First-principles data

c-silicon, point defect Pd_Si, charge -1, spin 1/2, about C1 symmetry, nucleus: Si with 4 Si at 2.35 to 2.36 Å, 6.0 Å from the atom with the most spin by r2SCAN on HSE06 geometries (remark: not the lowest state that a search found; the ground state is unsure; the isotropic part lacks core polarization) => ²⁹Si Fermi contact term -35.9 MHz, silicon-29 dipolar hyperfine coupling constant (A∥ − A_iso)/2 -3.99 MHz